Task: estimate the r2SCAN meta-GGA result for MgCdZnSe2S (space group P1) (P1 order with 50% unlike pairs).
Answer: energy per atom referenced to the C2 atomic arrangement -0.135 meV per atom